r²SCAN+rVV10 predicts that the band of the antisymmetric C-H stretch of CH2 bonded to C and three Mo (one mode per cell) at the reacting site after the step ZnEt2 → ZnEt* + Et* on clean (110) surface of molybdenum (in-plane cell area of 1.1 nm²) (remark: the product may have lower forms) has a mean length of the stretching bonds of 1.126 Å and a Cartesian force constant between the bond's two atoms (along the bond) of 22.3 eV/Å².
PBEsol on r²SCAN geometries gives Ru diffusion via vacancies in Si2Ti [Cmcm, #63] (Ti-site substitution plus Ti vacancy, a < c < b cell convention) (remark: not checked against measurements; an upper bound; activation energies built on it missed their lab check) a migration barrier (along [100]) of 4.49 eV, a upper bound on the migration barrier (within the (010) plane) of 4.97 eV and a top of the highest hop in which the guest moves (above the lowest guest-vacancy pair) of 3.79 eV.
harmonic transition-state theory on r²SCAN+rVV10//rev-vdW-DF2 gives the reaction CoCp(CO)2* → Co(cyclo[CCHCHCHCH])(CO)2* + H* on Si-terminated CoSi2(111) precovered with 6.1 I per nm² (1.49 nm² cell) (remark: the same calculation in rev-vdW-DF2 missed its lab check on clean surfaces' barriers; the layer rearranges into a higher form than its reference, and a lower one may exist; the search may have missed a lower arrangement of the layer; may be too fast, as any rise to the separated fragments isn't counted) a log10 of the forward rate constant in s⁻¹ (200 °C) of -4.0, a log10 of the forward rate constant in s⁻¹ (300 °C) of -1.3, a log10 of the forward rate constant in s⁻¹ (400 °C) of 0.7 and a log10 of the reaction probability per collision from the gas (300 °C, if the layer doesn't block it) of -13.5.
rev-vdW-DF2 gives the reaction Al(C2H5)2* → Al(C2H5)* + C2H5* on Al/Cu-terminated θ-CuAl2(101) (remark: this method puts whole depositions too far uphill) a reaction energy (each species adsorbed separately) of -0.14 eV.
DFT-HSE06 gives an Au substitutional on In in cubic In2O3 (charge +1, spin 1/2, on the In site with 6 O at a mean 2.18 Å, about Ci symmetry, nucleus: In with 6 O at 2.12 to 2.27 Å, 3.35 Å from the atom with the most spin, mean of 2 alike) (remark: this charge is never the stable one) a quadrupole coupling eQVzz/h of ¹¹⁵In of 148 MHz, a field-gradient asymmetry η of 0.75 and a net spin on the atom (in its Voronoi cell) of 0.000 electrons.
DD-PBE0 on HSE06 geometries gives a Hf–Li defect pair (Hf_Al–Li_Al) in 2H-AlN (charge +1, spin 1, about Cs symmetry, nucleus: Li with 4 N at 1.93 to 2.14 Å, part of the defect, 2.14 Å from the atom with the most spin) an isotropic ⁷Li hyperfine coupling a of 6.52 MHz, an axial ⁷Li hyperfine coupling b (A∥ = a + 2b) of -1.98 MHz, a quadrupole coupling eQVzz/h of ⁷Li of 0.28 MHz and a net spin on the atom (in its Voronoi cell) of 0.087 electrons.
LC-ωPBE-D3(BJ)/SMD//B3LYP-D4 predicts that the cleavage of the Sn–O bond by H2O2 (O–O bond retained) in water for the Sn(OH)2F-OSn(OH)3 cluster model of SnO2 (extra explicit waters: 3, etchant: 1 M, path: new group binds to the metal first) (remark: this method missed its lab check; includes the metal's uptake of water; the metal may hold too few waters; forms with a further bridge, which can be much lower, were left out) has a Gibbs energy of the product complex relative to the separated reactants (25 °C) of -59.6 kJ/mol.
DFT-r2SCAN predicts that a hydroxyl's H at interstitial H (charge +1) in a-InGaZnO (In:Ga:Zn = 4:1:1) (remark: such values missed their lab check, which had only other elements; a learned potential made the glass; some sites aren't minima in HSE06; some sites include a lasting rearrangement of the glass) has a size of the quadrupole coupling C_Q of ²H (mean over the 6 sites where its O is bonded to 2 In and 1 Zn) of 0.217 MHz and a size of the quadrupole coupling C_Q of ²H (mean over the 11 sites where its O is bonded to 3 In) of 0.246 MHz.